[r2SCAN+rVV10] molybdenum(III) oxide [R-3c, #167]: bulk elastic modulus = 300 GPa
[DFT (PBEsol)] Zr3Ni4As4 [Pm, #6]: bulk elastic modulus = 150 GPa
[r2SCAN meta-GGA] Fe7Ni2 [C2/m, #12]: bulk elastic modulus = 182 GPa
[r2SCAN meta-GGA] CaPdGa [Pnma, #62]: bulk elastic modulus = 72 GPa
[r2SCAN meta-GGA] trinickel diarsenide [Ibam, #72]: bulk elastic modulus = 146 GPa
[r2SCAN meta-GGA] V12CuGe3 [Pmmm, #47]: bulk elastic modulus = 158 GPa
[r2SCAN+rVV10] Sc5Sb4Te [Immm, #71]: bulk elastic modulus = 72 GPa
[r2SCAN meta-GGA] HfTi3C4 [R-3m, #166]: bulk elastic modulus = 255 GPa
[r2SCAN meta-GGA] Hf2Pd3P3 [Pnma, #62]: bulk elastic modulus = 143 GPa
[r2SCAN meta-GGA] SrGaH5 [Pnma, #62]: bulk elastic modulus = 27 GPa
[r2SCAN+U] nickel titanate [R3c, #161]: bulk elastic modulus = 198 GPa
[r2SCAN meta-GGA] ScTiN2 [C2/m, #12]: bulk elastic modulus = 250 GPa
[r2SCAN meta-GGA] La2Zr2O5S2 [I4/mmm, #139]: bulk elastic modulus = 128 GPa
[r2SCAN meta-GGA] HfTi2N [C2/m, #12]: bulk elastic modulus = 154 GPa
[r2SCAN+rVV10] Li3HoP2 [P-3m1, #164]: bulk elastic modulus = 68 GPa
[r2SCAN meta-GGA] Ho2Mn2C3 [C2/m, #12]: bulk elastic modulus = 140 GPa
[r2SCAN+U] ScV2O6 [P1]: bulk elastic modulus = 143 GPa
[r2SCAN+rVV10] Sr2NbN3 [C2/c, #15]: bulk elastic modulus = 82 GPa
[r2SCAN meta-GGA] Fe6GaAl [Cmmm, #65]: bulk elastic modulus = 172 GPa
[r2SCAN meta-GGA] Pb3TiO5 [Pmmn]: bulk elastic modulus = 41 GPa
[r2SCAN+rVV10] ScGa2S4 [R-3m]: bulk elastic modulus = 38 GPa
[r2SCAN+rVV10] Y5Bi4Se [R-3m, #166]: bulk elastic modulus = 64 GPa
[r2SCAN meta-GGA] Co7Ni3 [Amm2, #38]: bulk elastic modulus = 217 GPa
[r2SCAN+U] Mg2MnF6 [P42/mnm, #136]: bulk elastic modulus = 102 GPa